Crystal; System; Method; Remark; Result
TiN(100) with H in subsurface interstitial sites; H in its lowest-energy position at depths up to 2.15 Å, 1.4 atoms nm⁻²; BEEF-vdW on rescaled rev-vdW-DF2 geometries; the same calculation in rev-vdW-DF2 missed its lab check on pure metals; energy change per hydrogen atom absorbed from H2 gas (negative if energy is released) 2.08 eV
subsurface interstitial C under the Ni/Si-terminated NiSi(010) surface; axes b < a < c, 1.7 C atoms/nm², most stable site up to 2.15 Å deep; r2SCAN+rVV10 on rescaled rev-vdW-DF2 geometries; "the same calculation in rev-vdW-DF2 missed its lab check on pure metals; a host atom moved far off its site"; "E_abs(C) relative to gas-phase CH4 minus 2 H2 (negative = energetically favorable) 2.55 eV; energy relative to adsorbed C 0.71 eV"
interstitial Cl in the subsurface of Si/Ti-terminated Ti5Si3(0001); areal chlorine concentration 2.1 nm⁻², lowest-energy configuration with the atom 2.15–4.3 Å below the surface; rev-vdW-DF2; this method missed its lab check on pure metals; "reaction energy for HCl(g) → Cl(absorbed) + ½ H2(g) (negative if exothermic) -1.04 eV; energy relative to adsorbed Cl 1.79 eV"
boron interstitial in the subsurface region of θ-CuAl2(001) (Al-terminated); areal boron concentration 1.4 nm⁻², lowest-energy configuration with the atom 2.15–5 Å below the surface; rev-vdW-DF2; this method missed its lab check on pure metals; "energy of absorption per B atom from BH3 gas with release of 3/2 H2 gas (negative if exothermic) 0.04 eV; energy relative to adsorbed B 0.19 eV"
interstitial F in the subsurface region of the Si-terminated C49 TiSi2(021) surface; axes a < c < b, 1.2 F atoms/nm², most stable site up to 2.37 Å deep; BEEF-vdW on rescaled rev-vdW-DF2 geometries; "the same calculation in rev-vdW-DF2 missed its lab check on pure metals; the real surface would probably be partly covered by its own adatoms; a host atom moved far off its site; metastable, as a structure with a displaced host atom lies lower"; "reaction energy for HF(g) → F(absorbed) + ½ H2(g) (negative if exothermic) 1.90 eV; energy relative to adsorbed F 3.14 eV"
interstitial O in the subsurface of Co/Si-terminated CoSi2(110); O in its lowest-energy position at depths up to 2.15 Å, 1.2 atoms nm⁻²; RPBE on rescaled rev-vdW-DF2 geometries; the same calculation in rev-vdW-DF2 missed its lab check on pure metals; "E_abs(O) relative to gas-phase H2O minus H2 (negative = energetically favorable) 1.83 eV; energy relative to adsorbed O 2.79 eV"
subsurface phosphorus occupying an interstitial position in Pd(111); P in its lowest-energy position at depths up to 2.15 Å, 1.7 atoms nm⁻²; rev-vdW-DF2; this method missed its lab check on pure metals; "energy of absorption per P atom from PH3 gas with release of 3/2 H2 gas (negative if exothermic) -2.13 eV; energy relative to adsorbed P -0.10 eV"
subsurface F interstitial in Ru/Si-terminated RuSi(110) with the CsCl structure; areal fluorine concentration 1.4 nm⁻², lowest-energy configuration with the atom 2.15–4.3 Å below the surface; BEEF-vdW on rescaled rev-vdW-DF2 geometries; the same calculation in rev-vdW-DF2 missed its lab check on pure metals; "reaction energy for HF(g) → F(absorbed) + ½ H2(g) (negative if exothermic) 4.25 eV; energy relative to adsorbed F 5.14 eV"
subsurface interstitial S in stepped Mo(321); areal sulfur concentration 1.8 nm⁻², lowest-energy configuration with the atom 2.15–4.3 Å below the surface; BEEF-vdW on rescaled rev-vdW-DF2 geometries; "the same calculation in rev-vdW-DF2 missed its lab check on pure metals; metastable, as a structure with a displaced host atom lies over 1 eV lower"; "E_abs(S) relative to gas-phase H2S minus H2 (negative = energetically favorable) 3.59 eV; energy relative to adsorbed S 6.33 eV"
subsurface interstitial C under the Si-terminated ZrSi2(021) surface; axes c < a < b, 1.6 C atoms/nm², most stable site 2.58 to 5.16 Å deep; rev-vdW-DF2; this method missed its lab check on pure metals; "E_abs(C) relative to gas-phase CH4 minus 2 H2 (negative = energetically favorable) 3.48 eV; energy relative to adsorbed C 2.05 eV"
subsurface interstitial O under the Ru(10-11) surface; 1.5 O atoms/nm², most stable site up to 2.15 Å deep; RPBE on rescaled rev-vdW-DF2 geometries; the same calculation in rev-vdW-DF2 missed its lab check on pure metals; "E_abs(O) relative to gas-phase H2O minus H2 (negative = energetically favorable) 2.93 eV; energy relative to adsorbed O 3.22 eV"
N-terminated ε-TaN(10-11) slab with O in a subsurface interstitial position; O in its lowest-energy position at depths up to 2.15 Å, 1.2 atoms nm⁻²; r2SCAN+rVV10 on rescaled rev-vdW-DF2 geometries; "the same calculation in rev-vdW-DF2 missed its lab check on pure metals; metastable, as a structure with a displaced host atom lies lower"; "E_abs(O) relative to gas-phase H2O minus H2 (negative = energetically favorable) 0.10 eV; energy relative to adsorbed O 2.53 eV"
subsurface interstitial Si under the stepped Rh(211) surface; 1.4 Si atoms/nm², most stable site 2.15 to 4.3 Å deep; rev-vdW-DF2; "this method missed its lab check on pure metals; metastable, as a structure with a displaced host atom lies over 1 eV lower"; "absorption energy (Si taken from solid Si, negative if exothermic) 1.78 eV; energy relative to adsorbed Si 4.01 eV"
interstitial O in the subsurface of Al/Ru-terminated RuAl(110); O in its lowest-energy position at depths up to 2.15 Å, 1.3 atoms nm⁻²; BEEF-vdW on rescaled rev-vdW-DF2 geometries; the same calculation in rev-vdW-DF2 missed its lab check on pure metals; "E_abs(O) relative to gas-phase H2O minus H2 (negative = energetically favorable) 1.56 eV; energy relative to adsorbed O 2.20 eV"
interstitial hydrogen just below the aluminum-terminated (110) surface of Al3Ta; areal hydrogen concentration 1.4 nm⁻², lowest-energy configuration with the atom 2.15–5 Å below the surface; BEEF-vdW on rescaled rev-vdW-DF2 geometries; the same calculation in rev-vdW-DF2 missed its lab check on pure metals; "energy change per hydrogen atom absorbed from H2 gas (negative if energy is released) 0.67 eV; energy relative to adsorbed H 0.55 eV"
interstitial C in the subsurface of ferromagnetic Ni(111); C in its lowest-energy position at depths up to 2.15 Å, 2.1 atoms nm⁻²; rev-vdW-DF2; this method missed its lab check on pure metals; "E_abs(C) relative to gas-phase CH4 minus 2 H2 (negative = energetically favorable) 1.45 eV; energy relative to adsorbed C -0.56 eV"